Calculated properties

1. amorphous InGaZnO_x (In/Ga/Zn molar ratio 4/2/3), O atom (bonded to 2 In, 1 Ga and 1 Zn; to 1 In, 1 Ga and 1 Zn without the defect; 2.44 Å from the defect) at interstitial H (charge -1; as H on metal; nearest metals In at 1.9 Å, Ga at 2.0 Å, Ga at 2.1 Å, Ga at 2.8 Å and Zn at 3.4 Å): HSE06 on r2SCAN geometries (remark: such values missed their lab check; a learned potential made the glass; usually not the lowest form at this charge) NQCC C_Q for ¹⁷O 2.47 MHz
2. gaseous Ni(OMe), name: methoxonickel: ωB97M-V//ωB97X-D3(BJ) (remark: a ground state's spin is unsure; an electronic state is unsure) energy change of the anion on relaxation from the neutral geometry -0.14 eV
3. a 2-atom Ir cluster on bare ZrN(100), lowest form found, unreacted with the surface: DFT-PBEsol (remark: the same calculation in r2SCAN+rVV10 missed its lab check) cluster binding energy per atom vs. separated adatoms on the surface (positive = bound) 0.47 eV, binding energy of one atom to the rest of the adsorbed cluster, relative to an isolated adatom (positive if bound) 0.95 eV, energy per metal atom referenced to the bulk phase of the metal 1.72 eV, binding energy per atom relative to free atoms (positive = bound) 6.66 eV
4. gas-phase dissociation VO(OMe)3⁺ → V(OMe)3 + O⁺: ωB97M-V//ωB97X-D3(BJ) (remark: not checked against measurements) dissociation energy at 0 K 10.08 eV
5. hexagonal silicon carbide (SiC) (P6_3mc), 4H polytype, [0001] uniaxial compression, all other stress components zero: DFT-r2SCAN bond distance r_Si–C (bond stretched most by the load, compressive strain 21%) 1.865 Å, bond distance r_Si–C (bond stretched most by the load, compressive strain 21.5%) 1.868 Å, bond distance r_Si–C (bond stretched most by the load, compressive strain 22%) 1.871 Å
6. (111)-oriented TiN with O on every N site of the next growth layer and H attached to one of every three such O atoms, O atom (bonded to N, and to Ti of the surface) of intact adsorbed NO, at a coverage of 1.08/nm²: PBEsol ΔSCF on r2SCAN+rVV10 geometries (remark: its lab check passed, but had no case like this; an idealized termination; a bond of the surface opens) O 1s core-level binding energy relative to E_F (calibrated against one experimental peak) 531.00 eV
7. the aqueous equilibrium [TeOF5]⁻ + H2O ⇌ [TeOF5(OH)]²⁻ + H⁺: LC-ωPBE-D3(BJ)/SMD//B3LYP-D4 with no outer waters and a literature proton hydration energy (remark: the same calculation in ωB97M-V/SMD missed its lab check; the method's mean absolute error on like measurements is 4.1 log units) acid dissociation exponent at 25 °C 18.5
8. a-SiCN:H with 39 at.% H (modeled as Si36N22C28H54), reaction Si-H + NH3 → Si-NH2 + H2 of one molecule with one Si-H bond, for one reaction site picked to give a low-energy transition state, where H bonded to 1 Si is displaced from Si bonded to 2 H, 1 N and 1 C, breaking a 1.5 Å bond: transition-state theory on r2SCAN+rVV10 (remark: not checked against measurements; the glass is a bond-switching model; the highest of 2 saddles; no tunnelling or back reaction) pre-exponential factor including the ZPE term at 25 °C (log10 of the value in s⁻¹) 10.8, log10(k/s⁻¹) at 400 °C, with the molecule already next to the bond 1.1, log10 of the rate in s⁻¹, normalized per bond, at the equilibrium gas loading for 1 bar and 400 °C -1.8, pre-exponential factor including the ZPE term at 400 °C (log10 of the value in s⁻¹) 10.4, log10(k/s⁻¹) at 900 °C, with the molecule already next to the bond 4.9, log10 of the rate in s⁻¹, normalized per bond, at the equilibrium gas loading for 1 bar and 900 °C 1.1
9. sinoite (disilicon dinitride oxide), vacant O site (VO), most favourable atomic arrangement for each defect charge: DFT-HSE06 (remark: the supercell may bias an open shell's anisotropy; it may have changed its form; not checked against measurements) change in defect formation energy at +2% biaxial strain in the (001) plane for charge state -1, with the Fermi level at the VBM 122 meV
10. ZnInGaO4 (R3m), Cr on Zn's site, ordered model, charge +2, 2 unpaired electrons, no free-carrier scattering, 1e20 defects/cm³, averaged over directions: HSE06 (partly with r2SCAN force constants) + T-matrix and Boltzmann transport (remark: the same calculation in r2SCAN missed its lab check on dopants that give free carriers; the defect's scattering is probably a little low; leaves out scattering by the defect's spin or reorientation; the real, disordered material conducts heat much less well) phononic thermal conductivity k_ph at 200 K 34.3 W/m·K, phononic thermal conductivity k_ph at 400 K 15.5 W/m·K, phononic thermal conductivity k_ph at 600 K 10.1 W/m·K
11. dissociation of adsorbed NH2 into adsorbed NH and H on the Al/Rh-terminated RhAl(110) surface: optB88-vdW//rev-vdW-DF2 (remark: the same calculation in rev-vdW-DF2 missed its lab check) E_a from the adsorbed reactant 0.99 eV
12. gaseous Ni(MeCp)(allyl), name: (allyl)(methylcyclopentadienyl)nickel: ωB97M-V//ωB97X-D3(BJ) ΔE for cation relaxation from the neutral equilibrium structure to a rearranged structure -0.31 eV
13. monoclinic HZO (HfZrO4) (P2_1), Ga-on-Zr substitution (GaZr), ordered alloy: DFT-r2SCAN (remark: this charge state isn't settled) Bader charge of the Ga atom in charge state -3 0.87 e
14. ZnO in the NaCl (B1) structure containing 25% lithium and 25% scandium on the metal sites, 0 GPa, Zn24Li12Sc12O48 quasirandom supercell, single configuration: r2SCAN+rVV10 average volume per cation 19.55 Å^3
15. clean Ag(100) surface after uptake of 12.0 Cl atoms/nm², 1.33 nm² surface cell: r2SCAN+rVV10 (remark: a rebuilt layer, which a real surface needn't reach) total number of ruptured back bonds in the cell 50
16. cubic gallium phosphide, Cl-on-P substitution (ClP): DFT-HSE06 transition level ε(2+/0) measured from the VBM 1.54 eV, transition level ε(2+/0) measured down from the CBM 0.72 eV
17. single Cu adatom on bare C54-TiSi2(001), including reactions with the surface: RPBE (remark: the same calculation in r2SCAN+rVV10 missed its lab check; may include a change of the surface itself; it reacts with the surface, and a lower structure may well be missing; the thin slab distorts; the surface is metastable, as it has a lower form) single-atom adsorption strength relative to the gas-phase atom (higher = more strongly bound) 3.12 eV
18. Mo substituting for Al at the Σ3 (112)[1-10] symmetric tilt grain boundary in RuAl with the CsCl structure, areal solute density 1/0.87 nm⁻²: DFT-PBEsol (remark: not checked against measurements) change in Griffith work of interfacial separation per solute atom (Rice-Wang, negative if embrittling), solute at the energetically preferred site on either fracture surface 0.48 eV
19. SiGe:Sn (F-43m, N_Sn = 2.2×10²⁰ cm⁻³, 0.926% of Ge sites), ordered alloy phase, periodic dopants in the neutral charge state, undoped r2SCAN lattice vectors, spin-orbit effects omitted: LAK on r2SCAN geometries (remark: not checked against measurements) VBM shift upon doping, with host-core alignment 0.007 eV, spectral weight retained by the valence band edge 99 %, VBM weight on Sn 1.0 %, doping-induced conduction band edge shift (aligned at the host cores) 0.001 eV, fraction of spectral weight preserved at the conduction band edge 100 %, Sn contribution to the conduction band minimum 0.6 %
20. aqueous oxidation of the Si-H bond of SiH(SiH3)2-H (a cluster model of silicon) by H2O2 with F⁻, 3 additional explicit water molecules, 1 M preassociated etchant, stepwise oxidation: r2SCAN-D4/SMD//B3LYP-D4 (remark: this method missed its lab check) free energy of the pre-reaction complex with respect to the isolated reactants at 25 °C 23.6 kJ/mol, Gibbs free energy change at 25 °C from the separated reactants to transition state 1 (Si-F bond-forming step) 64.4 kJ/mol, Gibbs free energy change for forming the intermediate adduct from the separated reactants at 25 °C 56.3 kJ/mol, G_rel of TS2 (H–O formation + Si–H scission + O–O scission + H transfer, 25 °C, zero at isolated reactants) 81.0 kJ/mol, G_rel of the product complex (25 °C, reference: infinitely separated reactants) -385.6 kJ/mol
21. zinc-blende SiGe (F-43m), Ta-on-Si substitution (TaSi), ordered alloy, total magnetic moment 0 μB for q = +1 and 1 μB for q = 0, metastable configuration for q = +1: HISS + one-dimensional multiphonon theory with HSE06 coupling (remark: other routes probably dominate; such values missed their lab check badly, and real capture can be far faster) direct multiphonon hole capture cross-section at 300 K, charge state 0 8.9e-21 cm²
22. the gas-phase dissociative electron attachment e⁻ + WHF5 → WHF4 + F⁻: ωB97M-V//ωB97X-D3(BJ) (remark: not checked against measurements) thermochemical threshold at 0 K 0.89 eV
23. silicon-I, S substitutional neighboring a Sb substitutional (SSi–SbSi), charge +1, atom: Sb with 3 Si at 2.55 Å and 1 S at 3.23 Å, part of the defect: HSE06 ΔSCF on r2SCAN geometries (remark: such values missed their lab check, which had only other elements; one k-point can split like atoms by about 0.3 eV) Sb 3d core-level binding energy shift relative to substitutional Sb on the Si site in charge state +1 -0.97 eV
24. amorphous SiBCN (hydrogen content 8 at.%, cell composition Si28B24N54C8H10), one Kr atom, at one cell's bottleneck, in a ring of 5 Si, 2 B, 2 C and 5 N atoms, centred 1.85 Å from the nearest atom of the undisturbed glass, closest contact Kr to B 2.52 Å: PBE0-D3(BJ) on r2SCAN+rVV10 geometries (remark: not checked against measurements; the glass is a bond-switching model) activation energy of permeability (peak of the lowest-barrier path across the glass, gas-phase reference) 1.82 eV, diffusion barrier (highest point on the lowest-barrier path through the glass, relative to the lowest-energy site) 2.25 eV
25. one W atom on free-standing monolayer h-BN with a single B vacancy whose 3 rim atoms are replaced by O, at the highest point of the minimum-energy path through the sheet: r2SCAN+rVV10 (remark: the top is a crossing of two electronic states) perpendicular distance from the mid-plane of the sheet 0.15 Å, atoms-in-molecules (AIM) charge on W 1.32 e, Hirshfeld moment on W 1.83 μ_B, total spin magnetic moment 2 μ_B, minimum W–O separation 1.99 Å, minimum W–B separation 2.04 Å
26. interstitial oxygen in amorphous indium gallium zinc oxide (In:Ga:Zn = 1:2:1), at a site where it rests at charge 0 as a peroxide ion, with O bonded to Ga at 1.93 Å, Zn at 2.11 Å, and O bonded to Ga at 1.93 Å, In at 2.23 Å: HISS (remark: a learned potential made the glass; not checked against measurements, and a related check on crystals missed; a single hole may be bound too weakly; one site in one model) effective two-electron correlation energy (U_eff) -0.35 eV
27. product complex of the gas-phase oxygen transfer Ir(acac)(CO)2 + N2O → IrO(acac)(CO)2 + N2, singlet; acac: acetylacetonate: ωB97M-V//ωB97X-D3(BJ) (remark: not checked against measurements; spin-contaminated) relative enthalpy ΔH at 298 K (isolated reactants taken as zero) 78.3 kJ/mol
28. the reaction BO* → B* + O* on W(110): r2SCAN+rVV10//rev-vdW-DF2 (remark: not checked against measurements) Δ_rE for separately adsorbed species -0.58 eV
29. wurtzite-type Al0.67Sc0.33N with gallium substituted on 8.33% of the cation sites, film orientation (0001), +1% biaxial strain, Al28Sc16Ga4N48 simulation cell, one quasi-random structure: DFT-r2SCAN (remark: the same calculation in HSE06 missed its lab check) theoretical bandgap energy (counting any defect levels) 3.52 eV
30. gas-phase reaction Be(OEt)2 → BeH(OEt) + MeCHO: PBE0-D3(BJ) (remark: not checked against measurements) reaction enthalpy ΔH_r at T = 298 K 203.9 kJ/mol, entropy of reaction at 298 K and 1 bar 163 J/(mol K)
31. gaseous Mg(OH)(OiPr), name: hydroxo(isopropoxo)magnesium: binary-encounter-Bethe (BEB) theory on Hartree-Fock orbitals with an ωB97M-V threshold (remark: not checked against measurements) total electron-impact ionization cross section at 10 eV 0.138 Å², total electron-impact ionization cross section at 12 eV 0.611 Å², total electron-impact ionization cross section at 15 eV 1.89 Å², total electron-impact ionization cross section at 20 eV 4.89 Å², total electron-impact ionization cross section at 30 eV 9.37 Å², total electron-impact ionization cross section at 50 eV 13.2 Å²
32. bare anatase TiO2(101), ordered monolayer of the phosphonic acid C4H11O3P (R-PO(OH)2 → RPO3H* + H*, R = butyl, H* on a surface anion), 2.58 molecules per nm², 1 per cell: rev-vdW-DF2 (remark: this kind of calculation missed its lab check; such tilts were far too large) tail tilt angle θ from the surface normal 93 deg